First-principles data

Task: estimate the r2SCAN+rVV10 result for SiMe4 adsorbed on amorphous HfO2 with 6.7 F per nm² (coverage 0.84 per nm², intact) (remark: one small patch, and a learned potential made the glass; the surface is metastable, as it has a lower form).
Answer: shortest bond from adsorbate C to surface Hf 2.94 Å and largest change in Si-C bond length on adsorption 0.021 Å

Q: What does rev-vdW-DF2 give for MeCp adsorbed on Hf/N-terminated HfN(100)?
A: The shortest bond from adsorbate C to surface Hf is 2.77 Å and the longest C-C bond length within the adsorbate is 1.50 Å.